Relaxed structures from a DFT study of Si on Hf's site near the interface of amorphous HfO2 on amorphous InGaZn4O7

They can include metastable forms and reference structures, such as a clean host or a free molecule. Learned potentials proposed many of the starting structures, and made any amorphous part.

A periodic cell (Ga11Hf39In11O157SiZn44, charge +1, net moment 1 μB), relaxed in r2SCAN:
263
Lattice="11 0 0 0 11 0 0 0 26.5684" pbc="T T T"
O 4.384 8.561 0.139
O 10.92 7.12 0.573
In 1.486 2.568 0.745
O 2.905 6.461 0.654
O 9.701 9.508 0.907
O 6.738 8.957 0.963
Zn 0.118 10.825 1.046
Zn 7.315 7.104 1.136
O 6.146 5.543 1.313
Zn 5.88 1.772 1.42
O 1.27 4.487 1.431
Zn 2.832 8.353 1.442
O 1.845 9.962 1.353
O 5.153 10.962 1.518
In 7.966 10.503 1.61
O 10.852 1.611 1.973
Zn 4.406 6.034 1.966
Zn 3.292 0.062 2.088
Zn 10.151 7.954 2.193
O 7.791 1.452 2.28
O 2.619 1.877 2.379
O 5.412 3.22 2.576
O 8.887 4.147 2.643
Zn 5.493 9.158 2.559
Ga 9.289 2.381 2.73
Zn 6.914 4.366 2.691
O 8.408 7.275 2.792
O 4.19 7.806 2.879
Zn 1.471 5.193 3.174
Zn 0.976 1.85 3.645
O 3.45 5.408 3.581
O 0.117 6.534 3.639
O 7.019 9.979 3.603
In 3.724 3.205 3.697
O 10.235 9.2 3.931
O 3.971 10.61 3.966
In 9.038 5.721 4.099
Zn 5.763 0.259 4.405
O 1.707 3.52 4.382
Zn 8.184 8.701 4.443
O 9.938 1.904 4.475
O 7.087 4.901 4.61
Ga 3.573 7.032 4.618
O 2.176 8.399 4.572
Zn 10.108 10.98 4.702
Ga 0.399 7.981 4.763
O 5.016 2.078 5.031
O 1.268 0.337 5.055
Ga 2.734 10.074 5.149
Zn 6.358 3.382 5.462
O 8.264 7.227 5.669
O 5.035 7.413 5.702
Zn 1.035 4.701 5.84
O 10.038 4.981 5.833
Zn 9.55 3.083 6.068
O 2.375 6.111 6.127
Zn 6.513 6.17 6.067
O 8.879 10.464 6.118
O 5.99 10.867 6.417
Ga 1.197 1.382 6.606
O 0.101 7.978 6.581
O 7.759 2.462 6.739
Zn 4.684 1.359 6.787
Zn 5.29 9.002 6.786
O 0.457 3.022 6.873
O 5.353 4.514 6.858
O 3.286 9.562 6.881
Ga 7.665 0.552 6.959
In 9.465 6.596 7.295
Zn 10.194 9.625 7.321
O 2.859 1.189 7.389
Zn 3.711 5.348 7.369
Zn 1.994 7.733 7.499
O 0.13 0.337 7.698
O 7.612 5.586 7.953
In 6.582 3.714 8.424
O 6.237 8.406 8.438
O 5.243 2.071 8.529
Ga 2.688 10.544 8.487
Zn 0.654 3.914 8.642
O 3.474 6.914 8.615
O 10.724 5.609 8.66
O 9.364 8.471 8.711
O 7.682 0.354 8.79
O 2.6 4.197 8.85
O 1.509 9.157 8.855
Zn 3.334 2.433 9.22
Ga 0.273 1.004 9.422
In 6.771 6.52 9.613
Zn 4.49 8.352 9.565
Zn 5.767 0.602 9.66
O 4.216 10.32 9.664
O 2.075 0.873 9.832
O 10.685 2.672 9.788
In 7.756 9.455 9.825
O 5.338 5.009 10.041
In 10.915 9.001 10.209
In 3.246 5.632 10.329
Ga 10.355 5.941 10.402
O 10.13 10.968 10.369
Zn 8.248 1.452 10.489
O 7.375 3.229 10.452
O 8.528 6.173 10.784
O 6.247 8.159 10.828
O 0.578 7.187 10.94
O 4.094 2.233 11.063
O 6.922 0.048 11.18
O 3.703 7.535 11.269
Zn 5.572 3.514 11.398
O 9.045 8.976 11.512
In 3.414 0.079 11.567
Zn 10.812 2.697 11.738
Zn 8.444 4.394 11.677
O 10.48 4.626 11.718
Zn 2.024 8.09 12.043
O 1.643 9.984 11.98
O 2.484 4.835 12.14
O 9.133 1.688 12.318
Zn 9.571 10.731 12.252
Zn 2.762 2.843 12.384
Zn 8.395 7.445 12.452
Ga 5.036 7.888 12.567
O 6.574 6.865 12.719
O 4.83 9.709 12.902
O 1.065 1.982 12.969
Zn 0.64 5.474 13.052
Zn 6.508 10.713 13.056
O 5.28 4.035 13.295
O 3.768 1.044 13.437
O 8.184 4.211 13.62
O 1.368 7.198 13.61
Zn 1.199 10.96 13.689
O 9.588 6.749 13.827
O 6.653 1.543 13.898
Ga 8.306 2.361 13.864
Zn 3.576 5.183 13.855
O 10.295 10.098 13.926
Zn 6.466 5.378 13.969
O 4.165 7.095 14.033
Zn 10.771 8.207 14.229
O 2.985 3.296 14.39
O 7.398 9.37 14.458
Zn 4.105 10.478 14.645
Hf 4.872 2.343 14.671
O 10.937 4.358 14.667
O 2.381 9.693 14.849
Hf 1.178 2.769 15.029
O 9.403 1.705 15.236
Hf 9.275 5.365 15.283
O 7.299 6.533 15.315
Hf 2.568 7.574 15.277
O 1.123 0.851 15.524
Hf 9.021 10.464 15.523
Si 7.241 8.155 15.634
O 2.704 5.66 15.763
O 4.862 0.708 15.999
O 0.66 7.989 16.016
O 5.045 3.649 16.189
O 8.047 4.01 16.286
O 8.717 8.477 16.273
O 7.689 0.485 16.646
O 6.059 8.572 16.649
O 10.444 10.087 16.801
Hf 1.516 10.21 16.806
O 1.839 3.235 16.877
O 3.118 8.609 16.995
O 5.115 6.086 17.136
O 9.812 6.054 17.095
Hf 8.796 2.261 17.201
Hf 3.331 4.679 17.402
Hf 6.452 4.604 17.565
Hf 10.372 7.943 17.586
Hf 5.92 0.453 17.752
O 10.259 3.559 18.004
Hf 4.67 7.826 17.988
O 1.961 0.648 18.078
O 10.059 1.095 18.343
O 7.119 2.62 18.269
Hf 0.897 2.239 18.513
O 0.85 9.092 18.52
O 4.858 4.115 18.728
O 2.973 6.244 18.666
O 4.91 9.939 18.685
O 7.656 5.767 18.76
O 8.976 8.611 19.006
O 7.406 0.178 19.173
Hf 9.563 5.122 19.198
O 5.043 1.499 19.276
O 2.275 3.759 19.293
O 0.184 6.692 19.295
Hf 9.271 10.63 19.6
O 5.638 7.46 19.803
Hf 4.111 3.172 20.304
O 8.666 3.528 20.3
Hf 1.765 5.575 20.27
Hf 7.683 7.68 20.32
Hf 7.191 1.943 20.447
Hf 1.09 8.739 20.424
O 0.624 1.888 20.494
Hf 4.371 10.836 20.457
O 2.426 10.234 20.579
O 10.901 4.597 20.759
O 8.969 1.075 20.941
O 8.91 6.324 20.999
O 2.567 7.458 21.038
O 10.845 10.258 20.979
O 3.372 1.505 21.24
O 5.892 3.381 21.177
O 8.306 9.485 21.302
O 3.471 4.859 21.397
O 6.088 0.48 21.475
Hf 10.056 2.717 21.558
Hf 4.684 7.256 21.672
O 4.74 9.341 21.778
Hf 1.589 0.662 21.88
O 10.943 7.858 22.058
O 6.709 7.915 22.178
O 1.308 5.719 22.464
O 5.773 5.817 22.618
Hf 10.122 5.89 22.601
O 7.788 2.483 22.678
Hf 6.583 9.969 22.704
O 1.54 2.966 22.768
Hf 9.927 9.803 22.86
O 10.791 1.02 22.956
O 1.467 9.658 22.999
Hf 6.484 4.012 23.06
O 10.22 3.872 23.231
Hf 2.744 4.371 23.309
O 3.688 7.372 23.427
Hf 1.63 7.592 23.378
O 4.557 3.375 23.607
O 8.245 5.414 23.563
O 8.273 10.793 23.567
O 8.89 8.152 23.745
O 2.403 0.843 23.794
Hf 7.092 7.046 24.121
O 5.707 0.555 24.248
Hf 0.422 2.369 24.476
O 10.968 6.703 24.519
O 6.085 8.87 24.515
Hf 7.731 1.413 24.647
Hf 4.066 1.756 24.847
O 2.44 5.689 24.833
O 10.704 9.728 24.82
O 7.123 3.467 25.034
Zn 9.086 4.069 24.971
Hf 1.796 10.345 25.038
O 9.501 2.03 25.16
O 5.593 6.032 25.24
O 2.112 8.344 25.242
O 2.354 2.995 25.312
Hf 3.915 7.11 25.481
O 10.967 4.072 25.734
Hf 9.842 8.093 25.66
O 3.641 10.959 25.805
O 8.152 7.051 25.937
O 0.851 0.918 26.048
Hf 5.548 10.126 26.099
O 7.262 0.347 26.324
Zn 5.85 4.339 26.314
O 4.967 2.578 26.413
Hf 1.049 5.674 26.372

A periodic cell (Ga11Hf39In11O157SiZn44, charge +2), relaxed in r2SCAN:
263
Lattice="11 0 0 0 11 0 0 0 26.5684" pbc="T T T"
O 4.412 8.571 0.14
O 10.947 7.085 0.558
O 2.958 6.436 0.659
In 1.443 2.49 0.855
O 9.709 9.46 0.868
O 6.76 8.918 0.956
Zn 0.135 10.763 1.049
Zn 7.341 7.068 1.13
O 6.176 5.512 1.314
O 1.891 9.96 1.331
Zn 5.916 1.756 1.448
Zn 2.867 8.342 1.449
O 1.267 4.453 1.477
O 5.179 10.946 1.51
In 7.99 10.466 1.62
O 10.836 1.543 2.019
Zn 4.429 6 1.983
Zn 3.32 0.039 2.128
Zn 10.152 7.894 2.189
O 7.79 1.421 2.288
O 2.612 1.829 2.472
O 5.378 3.229 2.543
Zn 5.522 9.114 2.552
O 8.869 4.115 2.691
Zn 6.904 4.348 2.726
Ga 9.282 2.35 2.774
O 8.404 7.244 2.785
O 4.211 7.783 2.875
Zn 1.456 5.179 3.21
O 3.447 5.399 3.596
O 0.097 6.513 3.643
O 7.024 9.953 3.592
Zn 0.967 1.835 3.724
In 3.71 3.207 3.726
O 10.239 9.174 3.896
O 3.966 10.579 3.991
In 9.021 5.718 4.133
Zn 5.76 0.234 4.397
O 1.695 3.527 4.41
O 9.946 1.881 4.505
O 2.174 8.373 4.544
Zn 8.202 8.748 4.535
O 7.054 4.903 4.622
Ga 3.577 7.019 4.631
Zn 10.14 10.947 4.697
Ga 0.396 7.963 4.758
O 5.019 2.082 5.006
O 1.235 0.293 5.104
Ga 2.718 10.041 5.169
Zn 6.367 3.371 5.504
O 8.251 7.206 5.679
O 5.039 7.403 5.688
Zn 1.034 4.701 5.88
O 10.03 4.981 5.868
O 8.852 10.384 6.048
Zn 9.552 3.079 6.105
Zn 6.511 6.173 6.135
O 2.376 6.113 6.183
O 5.973 10.871 6.392
O 0.084 7.963 6.568
Ga 1.138 1.347 6.664
Zn 4.625 1.338 6.741
O 7.756 2.436 6.692
Zn 5.29 8.992 6.774
Ga 7.675 0.529 6.9
O 0.455 3.018 6.891
O 5.34 4.551 6.862
O 3.264 9.5 6.888
In 9.457 6.587 7.342
Zn 10.18 9.607 7.325
O 2.818 1.123 7.381
Zn 3.692 5.353 7.458
Zn 1.966 7.709 7.534
O 0.015 0.347 7.743
O 7.598 5.597 7.983
O 6.274 8.365 8.336
O 5.161 2.08 8.464
In 6.516 3.731 8.45
Ga 2.668 10.491 8.493
O 7.745 0.326 8.714
Zn 0.674 3.942 8.657
O 10.752 5.651 8.725
O 3.442 6.939 8.734
O 9.357 8.449 8.698
O 1.427 9.148 8.841
O 2.623 4.208 8.887
Zn 3.285 2.409 9.242
Zn 5.757 0.608 9.509
Ga 0.237 0.954 9.489
Zn 4.58 8.323 9.548
O 4.209 10.273 9.623
In 6.815 6.487 9.716
O 2.055 0.819 9.83
O 10.751 2.667 9.772
In 7.694 9.429 9.767
O 5.323 5.012 10.061
In 10.861 8.951 10.235
O 7.252 3.19 10.37
In 3.287 5.624 10.425
Zn 8.242 1.442 10.459
Ga 10.37 5.93 10.484
O 10.122 10.946 10.527
O 6.198 8.192 10.782
O 8.528 6.028 10.877
O 6.845 0.105 11.013
O 4.044 2.185 11.085
O 0.57 7.206 11.08
Zn 5.547 3.469 11.427
O 8.953 8.809 11.444
In 3.445 0.04 11.531
O 3.777 7.408 11.578
Zn 10.884 2.736 11.704
Zn 8.503 4.189 11.725
O 10.584 4.658 11.788
O 1.715 9.952 12.012
O 9.04 2.208 12.101
O 2.449 4.72 12.146
Zn 2.063 8.082 12.136
Zn 9.495 10.475 12.335
Zn 2.724 2.701 12.455
Zn 8.386 7.319 12.548
Ga 5.315 7.995 12.5
Zn 6.425 0.116 12.88
O 6.567 6.755 12.899
O 4.97 9.788 12.851
O 0.975 1.88 13
Zn 0.753 5.476 13.102
O 5.082 4.053 13.278
O 3.716 0.952 13.458
O 8.238 0.144 13.632
O 8.185 4.209 13.707
Zn 1.137 10.794 13.712
O 6.469 1.903 13.786
Ga 8.334 2.199 13.831
Zn 3.444 4.957 13.846
O 1.615 7.141 13.771
O 10.39 9.775 13.944
Zn 6.477 5.181 13.989
O 9.505 6.779 14.044
Zn 10.931 8.006 14.425
O 2.81 3.111 14.467
Zn 4.152 10.315 14.625
Hf 4.749 2.273 14.73
O 0.027 4.479 14.696
O 4.787 7.878 14.879
O 2.363 9.634 14.94
Hf 0.844 2.614 14.989
O 9.625 2.135 15.224
O 7.367 8.621 15.171
Hf 9.249 5.223 15.286
Hf 8.667 10.055 15.303
O 0.916 0.682 15.533
Hf 2.735 7.644 15.494
O 2.991 5.647 15.562
O 7.012 6.16 15.68
Si 6.135 7.662 15.9
O 4.885 0.605 16
O 4.963 3.734 16.13
O 0.807 7.777 16.246
O 8.028 3.923 16.335
O 7.679 0.421 16.422
O 10.096 9.547 16.608
O 1.663 3.178 16.811
Hf 1.29 10.183 16.849
Hf 8.748 2.116 17.141
O 5.212 6.562 17.111
O 5.894 8.844 17.124
Hf 3.243 4.468 17.191
O 9.729 5.984 17.201
O 2.919 8.75 17.263
Hf 6.474 4.756 17.404
Hf 5.919 10.902 17.644
Hf 10.444 7.772 17.733
O 1.946 0.617 18.02
O 10.155 0.902 18.146
O 10.177 3.408 18.111
O 7.25 2.783 18.334
O 2.87 6.111 18.341
Hf 4.306 7.827 18.413
Hf 0.862 2.184 18.512
O 4.821 4.221 18.551
O 0.404 9.434 18.706
O 7.562 5.763 18.817
O 8.829 8.513 18.847
O 7.496 0.109 18.948
O 4.731 9.832 18.965
O 5.131 1.408 19.207
O 2.296 3.691 19.206
Hf 9.376 4.924 19.232
O 0.433 6.949 19.381
Hf 9.403 10.492 19.492
O 5.667 7.374 19.887
Hf 4.194 3.15 20.116
Hf 1.863 5.567 20.112
Hf 7.185 1.871 20.238
Hf 7.683 7.634 20.267
Hf 1.152 8.748 20.437
O 0.616 1.927 20.529
O 8.565 3.559 20.456
O 2.915 7.551 20.491
O 2.438 10.291 20.573
Hf 4.393 10.92 20.567
O 8.99 1.052 20.732
O 10.924 4.654 20.669
O 8.993 6.334 20.922
O 5.915 3.297 21.12
O 10.899 10.294 21.059
O 3.355 1.602 21.216
O 3.577 4.915 21.184
O 8.398 9.439 21.237
O 6.208 0.438 21.422
Hf 9.977 2.623 21.599
Hf 4.744 7.349 21.716
Hf 1.597 0.665 21.858
O 4.732 9.4 21.928
O 10.977 7.929 22.078
O 6.751 7.929 22.179
O 1.436 5.913 22.281
Hf 10.244 5.842 22.451
O 7.932 2.453 22.715
O 5.784 5.806 22.655
Hf 6.624 9.975 22.73
Hf 9.911 9.782 22.836
O 10.841 1.114 22.95
Hf 6.576 3.981 22.948
O 1.79 3.228 22.983
O 1.665 9.657 23.005
O 10.35 3.888 23.172
Hf 3.011 4.656 23.161
O 3.565 7.199 23.361
O 8.314 5.406 23.46
Hf 1.534 7.651 23.51
O 4.659 3.429 23.633
O 8.319 10.821 23.553
O 2.353 0.947 23.807
O 8.854 8.196 23.779
Hf 7.128 7.011 24.107
O 5.764 0.543 24.226
Hf 0.587 2.427 24.489
O 10.96 6.657 24.491
O 6.073 8.824 24.513
Hf 7.78 1.423 24.67
O 10.809 9.603 24.733
Hf 4.075 1.835 24.848
Zn 9.166 4.069 24.865
O 2.455 5.634 24.866
O 7.197 3.508 24.975
O 9.565 2.078 25.116
Hf 1.856 10.381 25.051
O 5.606 6.055 25.261
O 2.172 8.36 25.304
Hf 3.922 7.108 25.491
O 2.444 2.853 25.617
O 0.021 4.053 25.726
Hf 9.849 8.058 25.659
O 3.698 10.984 25.75
O 8.175 6.971 25.929
O 0.809 0.853 26.04
Hf 5.581 10.129 26.065
O 7.328 0.291 26.314
Zn 5.94 4.361 26.27
O 5.183 2.548 26.367
Hf 1.092 5.615 26.415

A periodic cell (Ga11Hf39In11O157SiZn44), relaxed in r2SCAN:
263
Lattice="11 0 0 0 11 0 0 0 26.5684" pbc="T T T"
O 4.377 8.536 0.111
O 2.88 6.426 0.633
O 10.894 7.116 0.595
In 1.442 2.58 0.737
O 9.672 9.509 0.916
O 6.701 8.962 0.983
Zn 0.079 10.833 1.058
Zn 7.286 7.111 1.158
O 1.829 9.963 1.244
O 6.124 5.544 1.319
Zn 5.843 1.764 1.417
O 1.199 4.49 1.421
Zn 2.817 8.349 1.41
O 5.112 10.957 1.509
In 7.932 10.5 1.632
O 10.809 1.614 1.973
Zn 4.382 6.03 1.964
Zn 3.252 0.065 2.067
Zn 10.118 7.947 2.22
O 7.755 1.453 2.293
O 2.576 1.879 2.366
O 5.369 3.227 2.551
Zn 5.454 9.165 2.585
O 8.847 4.15 2.669
Zn 6.872 4.368 2.72
Ga 9.25 2.385 2.751
O 8.373 7.284 2.804
O 4.138 7.812 2.847
Zn 1.424 5.196 3.164
Zn 0.94 1.861 3.647
O 3.407 5.41 3.558
O 0.081 6.542 3.645
O 6.98 9.986 3.616
In 3.691 3.213 3.691
O 10.213 9.21 3.934
O 3.934 10.622 3.947
In 8.989 5.738 4.126
Zn 5.723 0.287 4.407
O 1.671 3.532 4.369
O 9.918 1.909 4.484
O 2.143 8.415 4.548
Zn 8.159 8.75 4.51
O 7.036 4.924 4.624
Ga 3.527 7.031 4.608
Zn 10.1 10.986 4.727
Ga 0.372 7.985 4.775
O 4.979 2.112 5.028
O 1.243 0.348 5.055
Ga 2.712 10.081 5.15
Zn 6.335 3.403 5.506
O 5.007 7.427 5.639
O 8.246 7.236 5.679
Zn 1.001 4.719 5.838
O 10.004 4.994 5.846
Zn 9.527 3.095 6.087
O 2.348 6.121 6.102
Zn 6.478 6.205 6.111
O 8.842 10.445 6.109
O 5.963 10.904 6.397
Ga 1.174 1.396 6.61
O 0.082 7.988 6.588
O 7.742 2.466 6.727
Zn 4.666 1.387 6.794
Zn 5.286 9 6.762
O 0.446 3.043 6.87
O 5.325 4.541 6.873
O 3.262 9.566 6.872
Ga 7.64 0.559 6.957
In 9.424 6.616 7.33
Zn 10.179 9.64 7.343
O 2.838 1.192 7.377
Zn 3.678 5.374 7.368
Zn 1.972 7.764 7.514
O 0.066 0.382 7.686
O 7.577 5.615 7.99
O 6.267 8.385 8.314
O 5.224 2.105 8.529
In 6.537 3.773 8.475
Ga 2.681 10.557 8.49
O 3.451 6.941 8.597
Zn 0.636 3.921 8.652
O 10.716 5.62 8.661
O 9.349 8.481 8.717
O 7.667 0.368 8.787
O 1.454 9.207 8.836
O 2.583 4.209 8.858
Zn 3.318 2.448 9.244
Ga 0.262 1.006 9.426
Zn 4.549 8.384 9.534
O 4.21 10.349 9.645
Zn 5.757 0.649 9.676
In 6.739 6.595 9.663
O 2.065 0.894 9.827
O 10.664 2.675 9.789
In 7.681 9.452 9.807
O 5.328 5.019 10.048
In 10.881 8.998 10.226
In 3.237 5.662 10.321
Ga 10.352 5.952 10.408
O 10.13 10.97 10.381
Zn 8.248 1.475 10.487
O 7.368 3.251 10.48
O 8.532 6.189 10.771
O 6.193 8.273 10.814
O 0.591 7.194 10.93
O 4.11 2.221 11.071
O 6.915 0.102 11.184
O 3.71 7.524 11.258
Zn 5.57 3.535 11.43
O 9.006 8.972 11.514
In 3.447 0.054 11.58
Zn 10.795 2.706 11.741
Zn 8.416 4.45 11.711
O 10.476 4.636 11.723
Zn 2.057 8.089 12.047
O 1.665 9.984 11.982
O 2.5 4.827 12.137
Zn 9.525 10.719 12.25
O 9.134 1.681 12.325
Zn 2.774 2.835 12.384
Zn 8.312 7.447 12.465
Ga 5.141 7.84 12.493
O 6.573 6.696 12.735
O 4.848 9.676 12.908
O 1.069 1.992 12.956
Zn 0.671 5.456 13.04
Zn 6.5 10.705 13.042
O 5.29 3.979 13.34
O 3.784 1.028 13.454
O 8.208 4.191 13.65
O 1.358 7.192 13.601
Zn 1.196 10.956 13.674
Zn 3.617 5.19 13.836
O 6.659 1.513 13.934
Ga 8.305 2.344 13.867
O 9.55 6.756 13.85
O 10.29 10.089 13.916
Zn 6.478 5.34 14.042
O 4.155 7.113 13.993
Zn 10.762 8.194 14.213
O 2.996 3.295 14.39
O 7.409 9.326 14.472
Zn 4.131 10.437 14.638
Hf 4.871 2.32 14.69
O 10.955 4.366 14.662
O 2.387 9.688 14.843
Hf 1.185 2.771 15.015
O 9.392 1.677 15.24
Hf 2.586 7.566 15.248
Hf 9.286 5.361 15.291
O 7.327 6.5 15.424
O 1.127 0.849 15.499
Hf 9.016 10.455 15.514
Si 7.254 8.129 15.668
O 2.739 5.664 15.778
O 4.865 0.669 16.02
O 0.666 7.988 16.007
O 5.043 3.614 16.244
O 8.052 4 16.3
O 8.723 8.484 16.311
O 7.688 0.461 16.667
O 6.07 8.574 16.674
O 10.455 10.097 16.782
Hf 1.526 10.212 16.778
O 1.859 3.234 16.854
O 3.132 8.598 16.983
O 5.146 6.077 17.13
O 9.85 6.051 17.121
Hf 8.796 2.244 17.207
Hf 3.392 4.637 17.381
Hf 6.501 4.629 17.598
Hf 10.384 7.962 17.573
Hf 5.923 0.407 17.759
O 10.268 3.537 17.921
O 1.975 0.657 18.042
Hf 4.668 7.803 17.986
O 7.168 2.661 18.329
O 10.072 1.092 18.358
Hf 0.925 2.248 18.498
O 0.859 9.108 18.505
O 3.013 6.23 18.662
O 4.932 9.905 18.704
O 4.924 4.155 18.773
O 7.702 5.806 18.81
O 8.997 8.616 19.033
O 7.434 0.215 19.202
O 5.019 1.48 19.248
O 2.388 3.712 19.229
Hf 9.647 5.101 19.171
O 0.218 6.731 19.341
Hf 9.291 10.649 19.62
O 5.658 7.44 19.804
Hf 1.813 5.541 20.228
Hf 4.141 3.132 20.29
O 8.735 3.553 20.34
Hf 7.722 7.613 20.301
O 0.109 4.376 20.444
Hf 1.089 8.689 20.396
O 0.722 1.774 20.461
Hf 7.252 1.967 20.495
Hf 4.384 10.822 20.46
O 2.45 10.183 20.571
O 9.037 1.111 20.973
O 9.002 6.301 21.026
O 10.877 10.225 20.982
O 2.576 7.433 21.065
O 5.906 3.388 21.184
O 3.409 1.468 21.297
O 8.331 9.478 21.327
O 3.421 4.796 21.415
O 6.114 0.457 21.457
Hf 10.22 2.756 21.498
Hf 4.696 7.255 21.659
O 4.759 9.325 21.781
Hf 1.618 0.593 21.89
O 10.963 7.905 22.102
O 6.738 7.885 22.166
O 1.203 5.705 22.433
O 5.747 5.807 22.611
O 7.656 2.414 22.726
O 1.418 2.937 22.716
Hf 6.607 9.942 22.669
Hf 10.012 6.044 22.783
Hf 9.941 9.793 22.843
O 10.795 0.956 22.95
O 1.541 9.648 23.041
Hf 6.421 3.991 23.1
O 10.152 3.956 23.132
Hf 2.645 4.332 23.288
O 3.715 7.389 23.434
Hf 1.664 7.572 23.364
O 4.49 3.371 23.603
O 8.161 5.38 23.643
O 8.27 10.714 23.62
O 8.953 7.981 23.696
O 2.336 0.871 23.845
Hf 7.041 7.037 24.134
O 5.683 0.557 24.255
Hf 0.405 2.302 24.468
O 6.11 8.877 24.505
Hf 7.693 1.385 24.629
O 10.986 6.707 24.593
Hf 4.038 1.749 24.843
O 2.405 5.695 24.781
O 10.688 9.7 24.817
Zn 9.064 4.014 24.936
O 9.482 2.015 25.114
O 7.08 3.421 25.073
Hf 1.789 10.314 25.081
O 5.574 5.995 25.238
O 2.314 3.016 25.277
O 2.101 8.31 25.254
Hf 3.897 7.075 25.478
O 10.948 4.061 25.687
Hf 9.826 8.095 25.698
O 3.635 10.938 25.792
O 8.109 7.106 25.948
O 0.824 0.916 26.059
Hf 5.537 10.116 26.096
O 7.233 0.347 26.341
Zn 5.829 4.312 26.347
Hf 1.02 5.676 26.35
O 4.892 2.576 26.426
